DFT results

With r2SCAN meta-GGA, we obtain for tetragonal Sr$_{4}$Co$_{2}$Ti$_{2}$O$_{11}$ in I4/mmm a site magnetic moment (max.) of 1.60 Bohr magnetons, a magnetization of 0.10 T and an energy by which FM order is favored over the best competing order of 149 meV per magnetic atom.

Calculations on tetragonal Ba$_{3}$FeS$_{5}$ in I4/mcm with r2SCAN meta-GGA yield a site magnetic moment (max.) of 3.20 Bohr magnetons, a magnetization of 0.19 T, a magnitude of the spin polarisation of the Fermi-level density of states of 100 % and an energy by which FM order is favored over the best competing order of 41 meV per magnetic atom.

Calculations on PrNiO$_{3}$ perovskite in Pnma with r2SCAN meta-GGA (remark: 4f moments left out) yield a site magnetic moment (max.) of 1.34 Bohr magnetons, a magnetization of 0.00 T and an energy by which FM order is favored over the best competing order of -2 meV per magnetic atom.

With r2SCAN meta-GGA, we obtain for hexagonal Mo$_{2}$CoBe$_{3}$ in P6$_{3}$/mmc a site magnetic moment (max.) of 1.34 Bohr magnetons, a magnetization of 0.00 T, a magnitude of the spin polarisation of the Fermi-level density of states of 0.0 % and an energy by which FM order is favored over the best competing order of -97 meV per magnetic atom.

With r2SCAN+rVV10, we obtain for PtTcCl6 in C2/m a site magnetic moment (max.) of 1.95 Bohr magnetons, a magnetization of 0.00 T and an energy by which FM order is favored over the best competing order of -5.4 meV per magnetic atom.

With r2SCAN meta-GGA, we obtain for CuMnO3 in Cmc21 a site magnetic moment (max.) of 2.46 Bohr magnetons, a magnetization of 0.00 T and an energy by which FM order is favored over the best competing order of -38 meV per magnetic atom.

Calculations on La2NiCrO6 in P21/c with r2SCAN+U yield a site magnetic moment (max.) of 1.75 Bohr magnetons, a magnetization of 0.40 T and an energy by which FM order is favored over the best competing order of 8 meV per magnetic atom.

With r2SCAN+U+rVV10, we obtain for Mn2CrBr6 in Pnnm a site magnetic moment (max.) of 4.50 Bohr magnetons, a magnetization of 0.00 T and an energy by which FM order is favored over the best competing order of -20 meV per magnetic atom.

With r2SCAN meta-GGA, we obtain for monoclinic Eu$_{2}$BrClF$_{2}$ in P2$_{1}$/m (remark: the magnetic order is undecided) a site magnetic moment (max.) of 6.75 Bohr magnetons, a magnetization of 1.29 T and an energy by which FM order is favored over the best competing order of 0.0 meV per magnetic atom.

With r2SCAN meta-GGA, we obtain for monoclinic MnFeP$_{2}$ in P2$_{1}$/m a site magnetic moment (max.) of 2.16 Bohr magnetons, a magnetization of 0.00 T, a magnitude of the spin polarisation of the Fermi-level density of states of 0.0 % and an energy by which FM order is favored over the best competing order of -75.2 meV per magnetic atom.

Calculations on orthorhombic RaNiMn$_{2}$O$_{6}$ in Cmcm with r2SCAN meta-GGA (remark: the magnetic order is undecided) yield a site magnetic moment (max.) of 2.53 Bohr magnetons, a magnetization of 0.34 T and an energy by which FM order is favored over the best competing order of -30 meV per magnetic atom.

With r2SCAN+U, we obtain for AgFe3O6 in P-31m a site magnetic moment (max.) of 3.91 Bohr magnetons, a magnetization of 0.29 T, a magnitude of the spin polarisation of the Fermi-level density of states of 100 % and an energy by which FM order is favored over the best competing order of -28 meV per magnetic atom.

With r2SCAN+U+rVV10, we obtain for trigonal CsMnVBr$_{6}$ in P3m1 (remark: the magnetic order is undecided) a site magnetic moment (max.) of 4.51 Bohr magnetons, a magnetization of 0.00 T and an energy by which FM order is favored over the best competing order of -24 meV per magnetic atom.

With r2SCAN meta-GGA, we obtain for U3CS in C2 (remark: the magnetic order is undecided) a site magnetic moment (max.) of 2.10 Bohr magnetons, a magnetization of 0.43 T, a magnitude of the spin polarisation of the Fermi-level density of states of 15 % and an energy by which FM order is favored over the best competing order of 1.5 meV per magnetic atom.

With r2SCAN meta-GGA, we obtain for tetragonal CaV$_{4}$O$_{5}$ in I4/m a site magnetic moment (max.) of 2.10 Bohr magnetons, a magnetization of 0.00 T and an energy by which FM order is favored over the best competing order of -304 meV per magnetic atom.

With r2SCAN+U+rVV10, we obtain for monoclinic Li$_{13}$Cr$_{5}$O$_{18}$ in Cm (remark: the magnetic order is undecided) a site magnetic moment (max.) of 1.51 Bohr magnetons, a magnetization of 0.22 T and an energy by which FM order is favored over the best competing order of 0.0 meV per magnetic atom.

With r2SCAN meta-GGA, we obtain for cubic MnIrBe$_{2}$ in Fm-3m a site magnetic moment (max.) of 3.35 Bohr magnetons, a magnetization of 0.00 T, a magnitude of the spin polarisation of the Fermi-level density of states of 0.0 % and an energy by which FM order is favored over the best competing order of -27 meV per magnetic atom.

Calculations on trigonal NaSrFeF$_{6}$ in P-31c with r2SCAN+U (remark: the magnetic order is undecided) yield a site magnetic moment (max.) of 4.10 Bohr magnetons, a magnetization of 0.00 T and an energy by which FM order is favored over the best competing order of 0.0 meV per magnetic atom.

With r2SCAN+U, we obtain for Sr4V3TcO12 in Im-3m a site magnetic moment (max.) of 1.43 Bohr magnetons, a magnetization of 0.00 T and an energy by which FM order is favored over the best competing order of -98 meV per magnetic atom.

With r2SCAN+U, we obtain for CaCo2O4 in I41/a a site magnetic moment (max.) of 1.79 Bohr magnetons, a magnetization of 0.00 T and an energy by which FM order is favored over the best competing order of -31 meV per magnetic atom.

With r2SCAN meta-GGA, we obtain for CaZr2N2 in R-3m a site magnetic moment (max.) of 0.10 Bohr magnetons, a magnetization of 0.12 T, a magnitude of the spin polarisation of the Fermi-level density of states of 21 % and an energy by which FM order is favored over the best competing order of 10 meV per magnetic atom.

Calculations on hexagonal K$_{4}$Cr$_{3}$Br$_{7}$F$_{6}$ in P-6 with r2SCAN+U yield a site magnetic moment (max.) of 2.48 Bohr magnetons, a magnetization of 0.00 T and an energy by which FM order is favored over the best competing order of -11 meV per magnetic atom.

With r2SCAN+rVV10, we obtain for tetragonal Li$_{4}$CaEuPb$_{2}$ in P4/mmm a site magnetic moment (max.) of 6.90 Bohr magnetons, a magnetization of 0.00 T, a magnitude of the spin polarisation of the Fermi-level density of states of 0.0 % and an energy by which FM order is favored over the best competing order of -4 meV per magnetic atom.

With GGA-PBE, we obtain for cubic CaGd$_{2}$ in Fd-3m a site magnetic moment (max.) of 7.22 Bohr magnetons, a magnetization of 0.00 T, a magnitude of the spin polarisation of the Fermi-level density of states of 0.0 % and an energy by which FM order is favored over the best competing order of -42 meV per magnetic atom.